DFT results

DFT-r2SCAN run on Ru₃Pt₅ (P4/mmm, tetragonal), (110) surface plane, 3.8 Å slab finished: mean nearest-neighbor separation = 2.520 Å, film thickness measured between the outermost atomic centers = 1.972 Å, shortest interatomic contact = 2.401 Å
r2SCAN+rVV10 run on Sn₂Sb₂Se₅ (P-3m1, trigonal), sulfur-on-selenium substitution (SSe) (next to 3 Sb), doped with 2.86% sulfur finished: a = 4.108 Å, cell length c = 16.59 Å, ⟨d⟩ from the doped site to its 3 NNs = 2.677 Å, lattice volume change on a per-atom basis = -0.303 %
DFT-PBEsol run on ScIn3Al4N8 (C2), C substituting for N (site 1 of 4), 1 in 16 finished: total magnetization of the cell = 1 Bohr magnetons, maximum atom-resolved spin moment = 0.345 Bohr magnetons
DFT-HSE06 run on NbMn₄P₂ (P4₂/mnm, tetragonal) finished: theoretical energy band gap = 0.00 eV